First-principles data

| compound | case | method | remark | result |
|---|---|---|---|---|
| reaction MoH((CH3)3CN)2Cl* → Mo((CH3)3CN)2Cl* + H* on Mo(110) | - | harmonic transition-state theory on RPBE//rev-vdW-DF2 | a ligand is bound by another atom than usual | log10 of the forward rate constant in s⁻¹ (200 °C) 8.6; log10 of the forward rate constant in s⁻¹ (300 °C) 9.4; log10 of the forward rate constant in s⁻¹ (400 °C) 10.0 |
| the reaction SiClOC(CH3)(CHC(CH3)(O))* → SiOC(CH3)(CHC(CH3)(O))* + Cl* on Ru/Si-terminated CsCl-type RuSi(110) | - | harmonic transition-state theory on rev-vdW-DF2 | this method missed its lab check on barriers | log10 of the forward rate constant in s⁻¹ (200 °C) 3.8; log10 of the forward rate constant in s⁻¹ (300 °C) 5.7; log10 of the forward rate constant in s⁻¹ (400 °C) 7.0; log10 of the backward rate constant in s⁻¹ (300 °C, per site at unit coverages) 11.0 |
| reaction Al(CH3CH(CH2)CH3)(CH3CH(CH3)O)* → Al(CH3CH(CH2)CH3)* + CH3CH(CH3)O* on Al-terminated Al3Ti(110) | - | harmonic transition-state theory on rev-vdW-DF2 | this method missed its lab check on barriers; the saddle has no imaginary mode on a rigid slab | log10 of the forward rate constant in s⁻¹ (200 °C) 4.6; log10 of the forward rate constant in s⁻¹ (300 °C) 5.9; log10 of the forward rate constant in s⁻¹ (400 °C) 6.9; log10 of the backward rate constant in s⁻¹ (300 °C, per site at unit coverages) 8.9 |
| Langmuir–Hinshelwood step Al(CH3)2* + RuCl2(CO)3* → Al(CH3)2Cl* + RuCl(CO)3* on Ru(0001) | - | harmonic transition-state theory on rev-vdW-DF2 | this method missed its lab check on barriers; only an estimate, as no saddle converged | log10 of the forward rate constant in s⁻¹ (200 °C, per site at unit coverages) 10.0; log10 of the forward rate constant in s⁻¹ (300 °C, per site at unit coverages) 10.2; log10 of the forward rate constant in s⁻¹ (400 °C, per site at unit coverages) 10.4; log10 of the backward rate constant in s⁻¹ (300 °C, per site at unit coverages) 8.9 |
| reaction Co(CO)2* → Co(CO)* + CO* on Co/Si-terminated CoSi(100) precovered with 8.5 SiCl per nm² | 1.17 nm² cell | harmonic transition-state theory on rev-vdW-DF2 | this method missed its lab check on clean surfaces' barriers; the layer rearranges into a higher form than its reference, and a lower one may exist; the search may have missed a lower arrangement of the layer; only an estimate, as no saddle converged | log10 of the forward rate constant in s⁻¹ (200 °C) 10.5; log10 of the forward rate constant in s⁻¹ (300 °C) 11.0; log10 of the forward rate constant in s⁻¹ (400 °C) 11.3; log10 of the backward rate constant in s⁻¹ (300 °C, per site at unit coverages) 1.7 |
| H abstraction from adsorbed 1,3-CHD by the Ir(211) surface to form cyclo[CH2CHCHCHCHCH]* and H* | chd: 1,3-cyclohexadiene | harmonic transition-state theory on rev-vdW-DF2 | this method missed its lab check on barriers | log10 of the forward rate constant in s⁻¹ (200 °C) 8.4; log10 of the forward rate constant in s⁻¹ (300 °C) 9.2; log10 of the forward rate constant in s⁻¹ (400 °C) 9.7; log10 of the backward rate constant in s⁻¹ (300 °C, per site at unit coverages) 4.1; log10 of the reaction probability per collision from the gas (300 °C) 0.0 |
| CCCCC* dissociation into CCCC* and C* on Rh(211) | - | harmonic transition-state theory on RPBE//rev-vdW-DF2 | - | log10 of the forward rate constant in s⁻¹ (200 °C) 2.7; log10 of the forward rate constant in s⁻¹ (300 °C) 4.6; log10 of the forward rate constant in s⁻¹ (400 °C) 6.0; log10 of the backward rate constant in s⁻¹ (300 °C, per site at unit coverages) -4.6 |
| reaction Mo(Cp)* → Mo(cyclo[CCHCHCHCH])* + H* on Mo/N-terminated β-Mo2N(001) | - | harmonic transition-state theory on RPBE//rev-vdW-DF2 | - | log10 of the forward rate constant in s⁻¹ (200 °C) 2.2; log10 of the forward rate constant in s⁻¹ (300 °C) 3.9; log10 of the forward rate constant in s⁻¹ (400 °C) 5.2; log10 of the backward rate constant in s⁻¹ (300 °C, per site at unit coverages) 7.2 |